The (Y_Hf + Ti_Hf) complex in hafnium oxide [Pca2_1] (charge 0, spin 1/2, about C1 symmetry, nucleus: O with 1 Ti at 1.88 Å, 1 Hf at 2.22 Å and 1 Y at 2.55 Å, 2.25 Å from the atom with the most spin) was studied in HSE06 (remark: a lower, rearranged state exists; the electron may be partly the host's own), where its Fermi contact hyperfine coupling a_iso of ¹⁷O equals -48.1 MHz, its ¹⁷O dipolar hyperfine coupling T (A∥ = a_iso + 2T) equals -59.8 MHz, its electric quadrupole interaction constant eQV_zz/h of O-17 equals -5.56 MHz, its EFG asymmetry parameter η equals 0.67, its ∫(ρ↑ − ρ↓) dV over the atom's Voronoi cell equals 0.377 electrons and its spin-up minus spin-down s occupation in the atom's PAW sphere equals 0.009 electrons.